{"compound": "MnFeB2(100) slab", "space_group": "#11", "system": "FeB-terminated, with MnB beneath", "method": "DFT-r2SCAN", "surface energy [J/m²]": 2.87}
{"compound": "Zr3Al2O(100) slab", "space_group": "#213", "system": "Zr-terminated, with Al beneath", "method": "DFT-r2SCAN", "surface energy [J/m²]": 1.95}
{"compound": "ordered BaTe0.5Se0.5(10-14) slab", "space_group": "#166", "system": "Ba2TeSe-terminated, with Ba2TeSe beneath", "method": "r²SCAN+rVV10", "surface energy [J/m²]": 0.40}
{"compound": "ordered CdTe0.5Se0.5(100) slab", "space_group": "#115", "system": "terminated by half a plane of CdTe, with CdSe beneath", "method": "r²SCAN+rVV10", "surface energy [J/m²]": 0.50}
{"compound": "Ba3W2O9(11-20) slab", "space_group": "#167", "system": "Ba3O2-terminated, with O beneath", "method": "DFT-r2SCAN", "surface energy [J/m²]": 0.62}
{"compound": "K3GeO3(NH2)", "space_group": "#2", "system": "(001)-oriented surface, K-terminated, with K and O beneath", "method": "DFT-r2SCAN", "surface energy [J/m²]": 0.41}
{"compound": "K3La(AsO4)2", "space_group": "P21", "system": "(100) surface, ending in K over O", "method": "DFT-r2SCAN", "surface energy [J/m²]": 0.38}
{"compound": "Ba3GeO5(001) slab", "space_group": "#130", "system": "terminated by half a plane of Ba, with O beneath", "method": "DFT-r2SCAN", "surface energy [J/m²]": 1.05}
{"compound": "PrOs4B4(110) slab", "space_group": "#86", "system": "terminated by half a plane of Pr, with B beneath", "method": "DFT-r2SCAN", "surface energy [J/m²]": 2.25}
{"compound": "VPd3", "space_group": "Pm-3m", "system": "(111) surface, ending in VPd3 over VPd3", "method": "DFT-r2SCAN", "surface energy [J/m²]": 1.58}
{"compound": "CaNiSiN(001) slab", "space_group": "#129", "system": "CaN-terminated, with Si beneath", "method": "DFT-r2SCAN", "surface energy [J/m²]": 0.93}
{"compound": "TaNbO4", "space_group": "C2/m", "system": "(100) surface, ending in O over Nb", "method": "DFT-r2SCAN", "surface energy [J/m²]": 1.31}
{"compound": "Tl2Cu2Hf3Se8", "space_group": "C2/m", "system": "(20-1) surface, ending in Tl over Se", "method": "r²SCAN+rVV10", "surface energy [J/m²]": 0.29}
{"compound": "Ru5Pt(10-10) slab", "space_group": "#189", "system": "terminated by half a plane of RuPt, with 2 Ru beneath", "method": "DFT-r2SCAN", "surface energy [J/m²]": 3.29}
{"compound": "Mn2SnS4(010) slab", "space_group": "#65", "system": "terminated by half a plane of SnS2, with Mn2S2 beneath", "method": "DFT-r2SCAN", "surface energy [J/m²]": 0.40}
{"compound": "SrP2(001) slab", "space_group": "#14", "system": "terminated by half a plane of Sr, with P beneath", "method": "DFT-r2SCAN", "surface energy [J/m²]": 0.77}
{"compound": "cinnabar-type mercury selenide(10-10) slab", "system": "Se-terminated, with Hg beneath", "method": "r²SCAN+rVV10", "surface energy [J/m²]": 0.32}
{"compound": "KBaAsO4(210) slab", "space_group": "#62", "system": "O-terminated, with O beneath", "method": "DFT-r2SCAN", "surface energy [J/m²]": 0.52}
{"compound": "NaPr2OsO6(010) slab", "space_group": "#14", "system": "O-terminated, with O beneath", "method": "DFT-r2SCAN", "surface energy [J/m²]": 1.40}
{"compound": "VCrB3(131) slab", "space_group": "#63", "system": "B-terminated, with CrB2 beneath", "method": "DFT-r2SCAN", "surface energy [J/m²]": 2.55}
{"compound": "ordered GeTe0.5Se0.5(100) slab", "space_group": "#26", "system": "terminated by half a plane of GeTe, with GeSe beneath", "method": "r²SCAN+rVV10", "surface energy [J/m²]": 0.44}
{"compound": "TmPd2Si2", "space_group": "I4/mmm", "system": "(001) surface, ending in half a plane of Tm over Si", "method": "DFT-r2SCAN", "surface energy [J/m²]": 1.90}
{"compound": "Ho2Cu(SO4)2(TeO3)2", "space_group": "P-1", "system": "(001) surface, ending in Ho over O", "method": "DFT-r2SCAN", "surface energy [J/m²]": 0.71}
{"compound": "Ti3O(0001) slab", "space_group": "#149", "system": "terminated by half a plane of O, with 3 Ti beneath", "method": "DFT-r2SCAN", "surface energy [J/m²]": 1.97}